With r2SCAN on r2SCAN+rVV10 geometries, we obtain for a Ta atom (in C10H30N5Ta; bonded to 5 N, and to O of the surface) of reacted Ta(NMe2)5 (split into C8H24N4Ta (on Ga and O) and C2H6N (on Ga)) on clean amorphous InGaZnO₄ (coverage 0.86 × 10¹⁴ cm⁻²) (remark: one small patch, and a learned potential made the glass; other products may be lower) a net Bader charge of the tantalum atom in the ground state of 2.65 e, a Bader charge of Ta with the core hole (hole charge included) of 2.38 e and an adsorbate's uptake of Bader electrons in response to core ionisation (overstates the charge transfer) of 0.34.

Calculations on the initial uptake of tetraisopropoxohafnium after the inhibitor (dimethylamino)trimethylsilane (100 Pa; a layer with a one-molecule gap in each cell wherever it stays) on clean Cu(111) compared with amorphous SiO₂ with an OH density of 4.1 nm⁻² (precursor gas at 10 Pa) with transition-state theory on optB88-vdW//r2SCAN+rVV10 (no better than guessing on published processes) (remark: r2SCAN+rVV10 missed its lab check on sticking probabilities; first steps on ideal surfaces, not a film's selectivity; one patch of a glass that a learned potential made; the limits are for a further step that takes 1 s or no time; the slab has a lower form; this approach missed its lab check on selectivity; uptake on Cu(111) may be too high; uptake on SiO2 is rough) yield a lower bound on the uptake rate on Cu(111) relative to that on SiO₂ at 250 °C, as log10 of -1.0 and an upper limit of log10 of the uptake rate on Cu(111) over that on SiO₂ at 250 °C of 0.0.

With LAK on r2SCAN geometries, we obtain for SnO2 (P42/mnm) with As on 4.17% of the Sn sites (1.1×10²¹ cm⁻³) (periodic array of neutral dopants, at the undoped r2SCAN lattice, no spin-orbit coupling) (remark: not checked against measurements) an E(lowest split CBM level, doped) − E_CBM(undoped) of -0.348 eV, an unfolding weight of the lowest-energy CBM sublevel of 89 %, a doping-induced shift of the second-lowest level of the split conduction band edge of 1.940 eV and a fraction of conduction-band-edge spectral weight in the second lowest of the split levels of 9 %.

With ωB97M-V//r2SCAN+rVV10, we obtain for AlMe2Cl adsorbed on hydroxylated monoclinic HfO2(-111), with 2.3 terminal OH, 2.3 bridging OH and 2.3 H2O per nm² (non-dissociative adsorption, θ = 0.76 nm⁻²) (remark: not checked against measurements; counts from the monomer, though the vapour can be largely dimers; a bond of the surface opens) an E_slab+ads − E_slab − E_ads,free of -2.27 eV.

With harmonic transition-state theory on r2SCAN+rVV10//rev-vdW-DF2, we obtain for dissociation of adsorbed C₂H₂ into 2 adsorbed CH on the Al-terminated Al₃Ta(110) surface (remark: the same calculation in rev-vdW-DF2 missed its lab check on barriers) a log10 of the forward rate coefficient in s⁻¹ at 200 °C of 4.6, a log10 of the forward rate coefficient in s⁻¹ at 300 °C of 6.2, a log10 of the forward rate coefficient in s⁻¹ at 400 °C of 7.3, a common logarithm of the rate constant of the back reaction in s⁻¹ per site, at 300 °C and unit coverages of 7.2 and a log₁₀ of the surface reaction probability per collision from the gas phase at 300 °C of 0.0.

Calculations on pentakis(dimethylamido)tantalum adsorbed on a full inhibitor layer of butanethiol (bound by BuSH → C4H9S* + ½ H2; 5.7 per nm²) on bare (0001) face of ruthenium (slab cell with a surface area of 1.57 nm²) with transition-state theory on r2SCAN+rVV10 (remark: not checked against measurements; with estimated vibrations) yield a common logarithm of k_des in s⁻¹ for the molecularly adsorbed species leaving intact at 150 °C of 12.8.

With rev-vdW-DF2, we obtain for a substitutional Ti atom in the top layer of Pd(111) a vertical offset of Ti above the highest atoms of the clean substrate of -0.24 Å, a shift of Ti from its lattice site of 0.24 Å, a closest titanium–palladium contact distance of 2.55 Å, a net charge on titanium (Bader partitioning) of 1.43 e and a Δr_max (host atoms) of 0.06 Å.

Calculations on the gas-phase dissociative ionization e⁻ + ZnCl(OiPr) → ZnCl⁺ + OiPr + 2 e⁻ with B2GP-PLYP-D3(BJ)//ωB97X-D3(BJ) (remark: not checked against measurements) yield a 0 K thermochemical limit for the reaction of 12.57 eV.

With ωB97M-V//ωB97X-D3(BJ), we obtain for O loss from WO₂Cl₂⁺ to give WOCl₂⁺ in the gas phase (remark: not checked against measurements) a ΔE_diss(0 K) of 4.16 eV.

Calculations on an In atom (bonded to 5 O; 2.55 Å from the defect) at interstitial H (charge -1; as a hydroxyl; nearest metals In at 2.6 Å, In at 2.7 Å, In at 2.8 Å, In at 2.8 Å and Zn at 3.1 Å) in amorphous In-Ga-Zn-O (In:Ga:Zn = 4:2:3) with LAK on r2SCAN geometries (remark: such values missed their lab check, which had only other elements; a learned potential made the glass; it may ionize in a larger cell; metals trap two of the electrons, and in HSE06 such forms are almost never as stable as charge +1; includes a lasting rearrangement of the glass) yield a ¹¹⁵In NQCC (C_Q) of 358 MHz.

With PBE0-D3(BJ)//ωB97X-D3(BJ), we obtain for the gas-phase dissociative electron attachment e⁻ + Zn(vinyl)2 → Zn(vinyl) + C2H3⁻ (remark: not checked against measurements) a 0 K thermochemical limit for the reaction of 2.86 eV.

Calculations on hexagonal vanadium disilicide with RPBE (remark: not checked against measurements) yield a total Fermi surface area, summed over both spins of 17.7 Å⁻², an average carrier speed at the Fermi level of 2.60 ×10⁵ m/s and a DOS at E_F of 0.731 states/(eV atom).

Calculations on the reaction Si-O + HF → Si-F + H-O of one molecule with one Si-O bond in low-density amorphous SiO₂ network (single typical site: bond length 1.62 Å, Si under attack with 4 O neighbors, departing O with 2 Si neighbors and a bond angle of 125°) with r2SCAN on r2SCAN+rVV10 geometries (remark: barely checked against measurements; the glass is a bond-switching model; probably about 0.2 eV too low, to judge by coupled cluster on molecules; the attacked bond doesn't fully break) yield an energy of the transition state with respect to the separated reactants (free molecule and glass) of 1.07 eV and a ΔE‡ relative to the molecule's lowest minimum beside the bond of 1.08 eV.

With HSE06-D3(BJ)//r2SCAN+rVV10, we obtain for the reaction Zn(N2H4)2* + 2 Cl* → Zn vacancy + ZnCl2(N2H4)2(g) at a top Zn atom (originally bonded to 4 Cl) on exposed (100) plane of delta-phase ZnCl₂ (A = 1.82 nm² per surface cell) (remark: not checked against measurements) an etch product desorption energy of 2.72 eV.

Calculations on oxygen vacancy (V_O) close to the interface between amorphous SiO₂ and amorphous InGaZnO₄ (model 2) (2.1 Å deep in the a-InGaZnO₄ layer measured from interface 2, bonded to 1 Ga, 2 In and 1 Zn) with HISS (remark: one site in one model; a metastable level in HSE06; the glass itself may hold the carrier; a charge may be bound only by the small cell; the same calculation in HSE06 missed its lab check) yield a defect level (+1/0) above E_V of a-InGaZnO₄ of 3.11 eV.

Calculations on the gas-phase reaction InMe3 + HF → InMe2F + CH4 with PBE0-D3(BJ) (remark: not checked against measurements; the barrier from the reactants' complex may be much higher) yield an enthalpy of activation, ΔH‡, at T = 298 K for a single step, with separated reactants as the zero of enthalpy of -4.1 kJ/mol and an activation entropy at 298 K and 1 bar for a single step, relative to separated reactants of -129 J/(mol K).

Calculations on the reaction Al(CH3CH(CH2)CH3)F2* → Al(CH3CH(CH2)CH3)F* + F* on Al/Ir-terminated IrAl(110) with r2SCAN+rVV10//rev-vdW-DF2 (remark: this method puts whole depositions too far uphill) yield a surface reaction energy ΔE, each adsorbate in its own cell of 0.83 eV.

Calculations on decomposition of adsorbed SiH₃SiHSiH₃ to adsorbed SiH₃SiH and adsorbed SiH₃ on Co/Si-terminated CoSi₂(110) with harmonic transition-state theory on optB88-vdW//rev-vdW-DF2 (remark: the same calculation in rev-vdW-DF2 missed its lab check on barriers; the barrier may be far too high, as the path may not begin at the reactant's lowest pose; no saddle, as the path falls straight to the products) yield a common logarithm of the rate constant of the back reaction in s⁻¹ per site, at 300 °C and unit coverages of 4.3.

With rev-vdW-DF2, we obtain for the band of the bend of SiH bonded to three Ge (2 modes per cell) at the reacting site after the step Si-H* + Hf(NMe2)4 → Si-Hf(NMe2)3* + HNMe2 on hydrogen-terminated Si₀.₅Ge₀.₅(100) (2×1 reconstruction, one hydrogen atom at each end of every dimer) (A_cell = 1.2 nm²) (remark: one random arrangement of the alloy; the product may have lower forms) an intensity-weighted mean harmonic frequency of 577 cm^-1.

Calculations on Ge migration by the interstitial mechanism in 4H-SiC (space group P63mc) (path: the lowest for long-range travel within one plane, charge +2) with r2SCAN (remark: not checked against measurements) yield a migration energy of 2.06 eV.

With PBEsol on r2SCAN geometries, we obtain for an extra In atom in amorphous InGaZnO4 (charge +3, Fermi level at mid-gap, mean over cells' lowest sites) (remark: not checked against measurements; a learned potential made the glass) a solution energy with bulk indium as the reference state of -2.73 eV and an E_sol (ref. free In atom) of -5.45 eV.

Calculations on decomposition of adsorbed Al(C₂H₅)₃ to adsorbed Al(C₂H₅)₂ and adsorbed C₂H₅ on Al/Ni-terminated NiAl(110) with optB88-vdW//rev-vdW-DF2 (remark: this method puts whole depositions too far uphill) yield a surface reaction energy ΔE, each adsorbate in its own cell of -0.11 eV.

Calculations on (O₂)_i in a-InGaO (In:Ga = 3:1) (void-adjacent site, q = 0 geometry: triplet O₂, no metal bond on one O, d(O–In) = 2.49 Å for the other, E_F = E_CBM, referenced to gas-phase O₂) with r2SCAN (remark: a learned potential made the glass; not checked against measurements, and a related check on crystals missed; without dispersion; one site in one model) yield a defect formation energy, q = 0 of 0.70 eV and a defect formation energy, q = -2 of 0.85 eV.

Calculations on CH₂ on a suspended single layer of MoS₂ (non-dissociative adsorption, θ = 0.72 nm⁻²) with RPBE-D3//r2SCAN+rVV10 (remark: not checked against measurements) yield an E_slab+ads − E_slab − E_ads,free of -1.92 eV.

With rev-vdW-DF2 + harmonic transition-state theory, we obtain for inward hopping of F at the Si termination of tetragonal MoSi₂(112) (from the most stable adsorbed state of F to its most stable absorbed state at depth ≤ 2.15 Å, at 1.2 atoms/nm²) (remark: not checked against measurements; the saddle leads to a state with a displaced host atom) a log10 k (k in s⁻¹) at 200 °C of -39.2, a log10 k (k in s⁻¹) at 300 °C of -30.2 and a log10 k (k in s⁻¹) at 400 °C of -23.8.

With B2GP-PLYP-D3(BJ)//ωB97X-D3(BJ), we obtain for the gas-phase dissociative electron attachment e⁻ + ZrCpF3 → ZrCpF2⁻ + F (remark: not checked against measurements) a 0 K thermochemical limit for the reaction of 5.96 eV.

Calculations on the reaction BCl3(g) + H* → BCl2* + HCl(g) (exchange with a surface group; the two bonds swap partners) at a surface Ge atom on H-covered Ge(111) (1.25 nm² cell) with ωB97M-V//r2SCAN+rVV10 with a CCSD(T) cluster correction (remark: not checked against measurements) yield a binding energy before reaction (negative if bound) of -0.12 eV, an overall reaction energy, from separated reactants to separated products of 0.42 eV, a reaction energy excluding product desorption (separated reactants to adsorbed products) of 0.26 eV and a desorption energy of the gas-phase product of 0.15 eV.

With optB88-vdW//rev-vdW-DF2, we obtain for the reaction Mo((CH3)3CN)2(N(CH3)2)* → Mo((CH3)3CN)(N(CH3)2)* + (CH3)3CN* on Mo(110) (remark: the same calculation in rev-vdW-DF2 missed its lab check; the saddle has no imaginary mode on a rigid slab) a forward barrier E_a,fwd, referenced to the adsorbed reactant of 0.36 eV.

Calculations on the reaction [S]* + Hf(OiPr)4 → OiPr* + [S]Hf(OiPr)3 (Hf(OiPr)4 = tetraisopropoxohafnium) at a full inhibitor layer of butanethiol (bound by BuSH → C4H9* + S* + ½ H2; 2.7 per nm²), less one molecule per cell, on bare W(110) (1.48 nm² cell) with optB88-vdW//r2SCAN+rVV10 (remark: not checked against measurements) yield an energy of the separated products relative to the separated reactants of 3.46 eV.

Calculations on a free-standing 1.1 nm thick (100) film of cobalt monosilicide (space group P2₁3) (20 atomic layers, Co/Si termination on both surfaces, each cut 0.87 Å above the next Co/Si layer, ordered O adlayer on the top surface at 5.2 atoms/nm², T = 300 K, transport along the higher-conductance in-plane <100> direction) with PBEsol on rescaled r2SCAN geometries (remark: not checked against measurements) yield a ballistic Landauer conductance per width of 3.65 G₀/nm, a ballistic conductance per unit area of 0.258 ×10¹⁵ S/m², a ballistic conductance per unit area normalised by its bulk value of 3.41, a (σ/τ)/(σ/τ)_bulk at equal constant τ of 2.32 and a majority-spin fraction of the ballistic conductance of 47 %.

Calculations on the Mn(Au) defect in face-centered cubic gold with RPBE (remark: the same calculation in PBEsol missed its lab check) yield an isotropic elastic dipole (positive for lattice expansion) of -1.7 eV.

Calculations on the SnH₂Cl + Cl⁻ channel of DEA to gaseous SnH₂Cl₂ with ωB97M-V//ωB97X-D3(BJ) (remark: not checked against measurements) yield a 0 K thermochemical limit for the reaction of 0.31 eV.